First-principles data

Calculations on a neutral Hf vacancy defect (VHf) (site 1 of 2) in hafnium niobium carbide (Hf$_{3}$NbC$_{4}$) in Cmmm, #65 (32-atom host supercell) with r2SCAN (remark: doubtful: the cell's symmetry or starting geometry may have kept it from a lower structure) yield a density of states within about 0.4 eV of the Fermi level of 0.208 states/eV per atom.
Calculations on a neutral In antisite on the Ir site (InIr) in iridium indium oxide (IrInO$_{4}$) in P2$_{1}$/c, #14 (24-atom host supercell) with PBEsol yield a density of states within about 0.4 eV of the Fermi level of 0.525 states/eV per atom.
With r2SCAN+SOC, we obtain for Ti substituting for Zr in ZrPdAs in P31m (1 in 9) a density of states within about 0.4 eV of the Fermi level of 0.597 states/eV per atom.
With HSE06, we obtain for a neutral Ni antisite on the Y site (NiY) in Y$_{3}$IrNi$_{2}$Al$_{3}$ intermetallic in P31m, #157 (27-atom host supercell) a density of states within about 0.4 eV of the Fermi level of 0.481 states/eV per atom.
With BEEF-vdW, we obtain for Ti$_{2}$Ta$_{4}$Nb intermetallic in P-1, #2 a density of states within about 0.4 eV of the Fermi level of 1.430 states/eV per atom.
Calculations on a Co substitutional on Ru (CoRu) in CaRu$_{2}$Ga$_{3}$ intermetallic in Cmcm, #63 (1/8 substitution) with HSE12s yield a density of states within about 0.4 eV of the Fermi level of 0.406 states/eV per atom.
With HSE06, we obtain for titanium iron aluminum silicide (Ti$_{3}$FeAl$_{3}$Si$_{2}$) in P31m, #157 a density of states within about 0.4 eV of the Fermi level of 0.487 states/eV per atom.
Calculations on a Sn substitutional on Ir (Sn$_{Ir}$) in L10 IrV (1/16 substitution) with r2SCAN yield a density of states within about 0.4 eV of the Fermi level of 0.874 states/eV per atom.
With r2SCAN+SOC, we obtain for a neutral Se-on-Mo antisite (site 2 of 3) in TaMo3Se7Te in P3m1 (36-atom cell) a density of states within about 0.4 eV of the Fermi level of 0.298 states/eV per atom.
Calculations on a Pb substitutional on Pt (PbPt) (next to 11 Fe and 1 Mn) in MnFe$_{8}$Pt$_{3}$ intermetallic in P2/m, #10 (1/6 substitution) with PBEsol (remark: not the ground state) yield a density of states within about 0.4 eV of the Fermi level of 1.222 states/eV per atom, a spin polarisation near the Fermi level of -21.34 %, a net spin moment of the cell of 47.82 μB and a largest spin moment on one atom of 3.063 μB.
With LDA, we obtain for ScTiCu$_{4}$Al$_{2}$ intermetallic in I4$_{1}$/amd, #141 a density of states within about 0.4 eV of the Fermi level of 0.320 states/eV per atom.
With r2SCAN, we obtain for Br substituting for S in Ag3SF2 in C2/m (1 in 5) a density of states within about 0.4 eV of the Fermi level of 0.276 states/eV per atom.
With r2SCAN+SOC, we obtain for a Pb substitutional on In (PbIn) (16-fold site) in In$_{6}$Al$_{7}$ intermetallic in R-3m, #166 (1/24 substitution) (remark: doubtful) a density of states within about 0.4 eV of the Fermi level of 0.384 states/eV per atom.
With N12, we obtain for Cd substituting for In in Mg2HfIn in P4/mmm (1 in 8) a density of states within about 0.4 eV of the Fermi level of 0.461 states/eV per atom.
With HSE06, we obtain for a Ta substitutional on Mn (TaMn) in CuAu-I-type MnPt (1/16 substitution) (remark: doubtful: the run may have ended in a false, metastable or unconverged electronic or spin state) a density of states within about 0.4 eV of the Fermi level of 0.270 states/eV per atom.
With optB86b-vdW, we obtain for Mn$_{3}$Co$_{4}$Pt intermetallic in P-4m2, #115 a density of states within about 0.4 eV of the Fermi level of 1.665 states/eV per atom, a spin polarisation near the Fermi level of 13.21 % and a largest spin moment on one atom of 3.207 μB.
Calculations on a P substitutional on As (PAs) (next to 2 Hf and 4 La) in lanthanum hafnium arsenide (La$_{4}$HfAs$_{5}$) in I4, #79 (1/15 substitution) with PBEsol yield a density of states within about 0.4 eV of the Fermi level of 0.265 states/eV per atom.
Calculations on strontium nickel hydride (Sr$_{2}$NiH$_{5}$) in I4mm, #107 with r2SCAN (remark: doubtful: a missing or small moment may come from starting with too little spin, or none) yield a density of states within about 0.4 eV of the Fermi level of 0.240 states/eV per atom.
Calculations on AgAl$_{4}$ intermetallic in I4/m, #87 with optB88-vdW yield a density of states within about 0.4 eV of the Fermi level of 0.363 states/eV per atom.
Calculations on WMo$_{2}$Ru$_{3}$ intermetallic in P-6m2, #187 with vdW-DF2 yield a density of states within about 0.4 eV of the Fermi level of 0.928 states/eV per atom.
Calculations on SrMg$_{2}$Zn$_{9}$ intermetallic in C2/m, #12 with GAM yield a density of states within about 0.4 eV of the Fermi level of 0.291 states/eV per atom.
Calculations on a Sr substitutional on Ca (SrCa) in Ca$_{2}$In$_{8}$Sn intermetallic in Cmmm, #65 (1/6 substitution) with HISS yield a density of states within about 0.4 eV of the Fermi level of 0.417 states/eV per atom.
Calculations on Si11C in P3m1 with LDA yield a density of states within about 0.4 eV of the Fermi level of 0.079 states/eV per atom.
With optB88-vdW, we obtain for a neutral Ir vacancy in IrPd2Zn5 in I4/mmm (32-atom cell) a density of states within about 0.4 eV of the Fermi level of 0.303 states/eV per atom.